MACE-MPA-0 (machine-learned potential) predicts that ZrHfSiO6 [P2221, No. 17] (P2221 order with 0% unlike pairs) has a formation energy of -3.17 eV atom⁻¹.
MACE-MPA-0 (machine-learned potential) predicts that MnNiAg2 [P4/mmm, No. 123] has a volume of 15.5 Å³ per atom.
PBE+D3(BJ) predicts that TaNb2VO10 [Pm, No. 6] (-1.5% uniaxial strain along [100]) (remark: doubtful) has a direction-averaged hole mass m_h (harmonic mean) of 2.360 mₑ.
GFN1-xTB (tight binding) gives Ga2AlAs3 [Imm2, No. 44] (+4.5% biaxial strain in the (001) plane, other dimensions held) an E_strained − E_unstrained of 32.96 meV per atom and an average in-plane stress (tensile positive) of 4.627 GPa.
LDA gives GaS [P63mc] an average electron effective mass of 0.17 mₑ.
PBE predicts that clinopyroxene NaTiSi2O6 (+0.75% uniaxial strain along [100]) has a first-shell Ti bond distance (max.) of 2.128 Å and a mean transverse strain ε_trans of -0.182 %.
PBE gives Ba2CrSi2O8 [P4bm] a magnetization M of 0.15 μB/atom.
PBE gives T2-MgAl2C2 [P-3m1] (+2.4% biaxial strain in the (0001) plane, other dimensions held) a direction-averaged hole mass m_h (harmonic mean) of 0.625 mₑ, an E_strained − E_unstrained of 16.40 meV per atom and an average in-plane stress (tensile positive) of 8.719 GPa.
PBE predicts that InHF2 [P4/mmm, No. 123] (-1.5% biaxial strain in the (001) plane) has an ε_⊥ (normal to the (001) plane) of 0.360 %.
PBE+D3(BJ) predicts that WVS2Se2 [P-6m2, No. 187] has a unit cell dimension a of 3.217 Å, a lattice parameter c of 12.10 Å, a density of 6.994 g/cc, a mean nearest-neighbour distance of 2.443 Å, a shortest S–X distance (X in the first shell) of 2.361 Å and a first-shell S bond distance (max.) of 2.361 Å.
PBE gives La6AlSn [P4/mmm, No. 123] (remark: without LO-TO splitting) a maximum zone-center phonon frequency (no LO-TO splitting) of 168 cm⁻¹.
PBEsol gives ordered Hf0.25Zr0.75O2 [Pmm2, No. 25] (+1% uniaxial strain along [010]) a first-shell Hf bond distance (max.) of 2.070 Å and a mean transverse strain ε_trans of -0.326 %.
RPBE gives ScCd2 [Fd-3m, No. 227] (remark: doubtful: it includes the strain energy of another functional's geometry) a formation energy of -0.13 eV atom⁻¹.
SevenNet-l3i5 (machine-learned potential) gives GeSnO4 [Cmmm] (-3% uniaxial strain along [010]) a lowest zone-centre optic mode frequency (negative when imaginary) of 114.3 cm⁻¹.
PBE predicts that Ru6Rh7Co [P3m1] (-1% biaxial strain in the (0001) plane) has an ε_⊥ (normal to the (0001) plane) of 0.616 %.
PBE predicts that NbSnS2Se2 [P3m1, No. 156] has a mean density of states in a window of roughly ±0.2 eV centred on E_F of 0.406 states/eV per atom.